Computed values

We ran DFT (PBE) on AlGaInAs3 in Cm and found that its hole mass (harmonic mean over directions) is 0.098 m_e.
When Zn2CdMg2Te5 in Imm2 is calculated with DFT (PBEsol), the hole mass (harmonic mean over directions) is 0.300 m_e, the shear modulus (Hill average) is 15.72 GPa, the Young's modulus (Hill average) is 41.95 GPa, the Poisson's ratio (Hill average) is 0.334 and the longitudinal speed of sound in a polycrystal is 3.574 km/s.
We ran r2SCAN+rVV10 on HfAl2MgO6 in R32 and found that its hole mass (harmonic mean over directions) is 0.841 m_e.
When Sn2Ge3SiN8 in Cm (+2.4% uniaxial strain along [001], other dimensions held) is calculated with DFT (PBEsol), the hole mass (harmonic mean over directions) is 0.821 m_e, the energy relative to the unstrained cell is 7.679 meV/atom and the uniaxial stress, positive in tension is 9.567 GPa.
When Al2Ga3N5 in Imm2 is calculated with rSCAN (remark: doubtful), the hole mass (harmonic mean over directions) is 0.535 m_e.
When a nanosheet of ScSbTe3 is calculated with DFT (PBE), the hole mass (harmonic mean over directions) is 0.574 m_e.
We ran rSCAN on NaKBr2 in P-3m1 (on the lattice of KAgBr2) and found that its hole mass (harmonic mean over directions) is 1.141 m_e.
We ran DFT (PBEsol) on Zr3HfO8 in Pmm2 (remark: doubtful) and found that its hole mass (harmonic mean over directions) is 1.719 m_e.
When TaBiSr2O6 in Amm2 is calculated with DFT-LDA, the hole mass (harmonic mean over directions) is 1.909 m_e.
When CsCl-type TlI in Pm-3m is calculated with DFT-LDA (remark: doubtful), the hole mass (harmonic mean over directions) is 0.464 m_e.
When ScInN2 in R-3m (+3% uniaxial strain along [0001], other dimensions held) is calculated with optB88-vdW, the hole mass (harmonic mean over directions) is 0.444 m_e.
We ran revTPSS on Mg2Cd4S3Se3 in P3m1 and found that its hole mass (harmonic mean over directions) is 0.446 m_e.
We ran r2SCAN+D4 on Cu3KO2 in R-3m and found that its hole mass (harmonic mean over directions) is 2.977 m_e.
We ran DFT (PBEsol) on LiNa5F6 in C2/m (-1.5% uniaxial strain along [100]) and found that its hole mass (harmonic mean over directions) is 2.442 m_e, its energy relative to the unstrained cell is 0.697 meV/atom and its uniaxial stress, positive in tension is -1.264 GPa.
In the lab, unstrained NiF2 (tetragonal, P42/mnm) shows an ordered moment of 2 μB (for Ni, 23 K). We ran DFT (PBEsol) on rutile-type NiF2 (-0.8% biaxial strain in the (001) plane) and found that its hole mass (harmonic mean over directions) is 5.601 m_e, its largest spin moment on one atom is 1.560 μB, its energy relative to the unstrained cell is 0.762 meV/atom and its mean in-plane stress, positive in tension is -1.379 GPa.
We ran DFT (PBE) on Sc4HfZrO10 in Amm2 and found that its hole mass (harmonic mean over directions) is 1.579 m_e.
When TiBrCl in Fddd is calculated with DFT-LDA (remark: doubtful), the hole mass (harmonic mean over directions) is 3.134 m_e.
We ran DFT-LDA on stishovite (SiO2) (+4.5% shear strain between [001] and [110]) and found that its hole mass (harmonic mean over directions) is 1.228 m_e, its energy relative to the unstrained cell is 12.18 meV/atom and its shear stress is 11.15 GPa.
When Ta2LuYO8 in P2 (-1.2% biaxial strain in the (010) plane) is calculated with r2SCAN meta-GGA, the hole mass (harmonic mean over directions) is 2.074 m_e, the energy relative to the unstrained cell is 4.574 meV/atom and the mean in-plane stress, positive in tension is -4.620 GPa.
We ran DFT (PBEsol) on Ge7Si3 in R3m and found that its hole mass (harmonic mean over directions) is 0.093 m_e.
In experiments on CrSi2 (P6422), the hole mass is 5 m_e (C40, density-of-states, approximate). We ran r2SCAN meta-GGA on CrSi2 in P6_422 and found that its hole mass (harmonic mean over directions) is 1.145 m_e.
We ran DFT-LDA on SnZrGeSi3N8 in R3m (+2.4% uniaxial strain along [0001], other dimensions held) and found that its hole mass (harmonic mean over directions) is 0.346 m_e.
We ran rev-vdW-DF2 on 1T-HfSe2 in P-3m1 and found that its hole mass (harmonic mean over directions) is 0.240 m_e.
We ran DFT (PBE) on Sc2Ge2Te5 in P-3m1 and found that its hole mass (harmonic mean over directions) is 0.643 m_e.